Computed values

formula & space group & measured & theory & result \\
\hline
Zn2Si2SbAs3 & C2 & - & r²SCAN & density 4.84 g/cm³; energy above the convex hull of competing phases 32 meV per atom; atomisation energy per atom 3.12 eV/atom \\
Hg$_{2}$SiO$_{4}$ & Pnma & - & r²SCAN & density 7.24 g/cm³; energy above the convex hull of competing phases 102 meV per atom; atomisation energy per atom 3.85 eV/atom \\
Tl$_{2}$MnGeTe$_{4}$ & I$\bar{4}$2m & - & r²SCAN+rVV10 & density 7.02 g/cm³; energy above the convex hull of competing phases -10 meV per atom; atomisation energy per atom 3.12 eV/atom \\
Y6UO12 & R-3 & - & r²SCAN+rVV10 & density 6.03 g/cm³; energy above the convex hull of competing phases -19 meV per atom; atomisation energy per atom 7.37 eV/atom \\
Rb$_{4}$ZrTe$_{4}$ & P4$_{2}$/nmc & - & r²SCAN+rVV10 & density 3.81 g/cm³; energy above the convex hull of competing phases -27 meV per atom; atomisation energy per atom 3.37 eV/atom \\
Hf3TaN2 & P63/mmc & - & r²SCAN & density 14.05 g/cm³; energy above the convex hull of competing phases 93 meV per atom; atomisation energy per atom 7.40 eV/atom; DOS at the Fermi level 0.69 per eV per atom \\
cesium hexafluorohafnate & P$\bar{3}$m1 & - & r²SCAN & density 5.27 g/cm³; energy above the convex hull of competing phases -43 meV per atom; atomisation energy per atom 5.16 eV/atom \\
Ag$_{13}$Zn$_{2}$ & P$\bar{1}$ & - & r²SCAN+rVV10 & density 10.06 g/cm³; energy above the convex hull of competing phases 53 meV per atom; atomisation energy per atom 2.93 eV/atom; DOS at the Fermi level 0.28 per eV per atom \\
Ba8Sr7NdBi8In8O48 & P1 & - & PBEsol & density 7.38 g/cm³; energy above the convex hull of competing phases 8 meV per atom; DOS at the Fermi level 0.04 per eV per atom \\
La$_{2}$Mn$_{3}$ZnGe$_{4}$ & P4$_{2}$/mcm & - & r²SCAN & density 6.73 g/cm³; energy above the convex hull of competing phases 6 meV per atom; atomisation energy per atom 4.07 eV/atom; DOS at the Fermi level 0.40 per eV per atom \\
CaNi$_{6}$Ge$_{4}$ & P$\bar{6}$m2 & - & r²SCAN & density 7.64 g/cm³; energy above the convex hull of competing phases 2 meV per atom; atomisation energy per atom 4.52 eV/atom; DOS at the Fermi level 0.43 per eV per atom \\
ZnGeAsP & I2$_{1}$2$_{1}$2$_{1}$ & - & r²SCAN & density 4.78 g/cm³; energy above the convex hull of competing phases 7 meV per atom; atomisation energy per atom 3.15 eV/atom \\
TiTa$_{3}$ & Cmmm & - & r²SCAN & density 13.70 g/cm³; energy above the convex hull of competing phases 48 meV per atom; atomisation energy per atom 7.10 eV/atom; DOS at the Fermi level 1.36 per eV per atom \\
NaMnCl4 & C2/c & - & r²SCAN+rVV10 & density 2.60 g/cm³; energy above the convex hull of competing phases 10 meV per atom; atomisation energy per atom 3.29 eV/atom \\
Sc3Cu4Ga4 & Immm & - & r²SCAN & density 6.29 g/cm³; energy above the convex hull of competing phases 38 meV per atom; atomisation energy per atom 4.01 eV/atom; DOS at the Fermi level 0.65 per eV per atom \\
BaRuB & P4/nmm & - & r²SCAN & density 5.36 g/cm³; energy above the convex hull of competing phases -4 meV per atom; atomisation energy per atom 5.15 eV/atom; DOS at the Fermi level 0.55 per eV per atom \\
14H-SiC & P3m1 & SiC (2H wurtzite, P63mc): density = 3.2 g/cm³ (single crystal, X-ray density, X-ray diffraction); SiC (β, F-43m): cohesive energy = 300 kcal/mol & r²SCAN & density 3.22 g/cm³; energy above the convex hull of competing phases -300 meV per atom; atomisation energy per atom 6.44 eV/atom \\
Y5Ni2 & C2/c & - & PBEsol & density 5.46 g/cm³; energy above the convex hull of competing phases 5 meV per atom; DOS at the Fermi level 1.24 per eV per atom \\
monoclinic magnesium tungstate & - & density = 6.89 g/cm³ & r²SCAN & density 6.91 g/cm³; energy above the convex hull of competing phases -99 meV per atom; atomisation energy per atom 6.15 eV/atom \\
Cu$_{2}$HgO$_{4}$ & I4$_{1}$/a & - & r²SCAN & density 8.38 g/cm³; energy above the convex hull of competing phases 0 meV per atom; atomisation energy per atom 3.36 eV/atom \\
Ti$_{7}$Rh & Immm & - & r²SCAN & density 5.50 g/cm³; energy above the convex hull of competing phases 48 meV per atom; atomisation energy per atom 4.98 eV/atom; DOS at the Fermi level 1.07 per eV per atom \\
NaCaLuF6 & Imm2 & - & r²SCAN & density 5.02 g/cm³; energy above the convex hull of competing phases 23 meV per atom; atomisation energy per atom 5.45 eV/atom \\
W$_{23}$Rh$_{48}$Ir & Pm & - & r²SCAN & density 15.14 g/cm³; energy above the convex hull of competing phases 12 meV per atom; atomisation energy per atom 6.53 eV/atom; DOS at the Fermi level 0.56 per eV per atom \\
Sr$_{16}$V$_{12}$O$_{39}$ & P1 & - & r²SCAN+U & density 5.24 g/cm³; energy above the convex hull of competing phases -3 meV per atom \\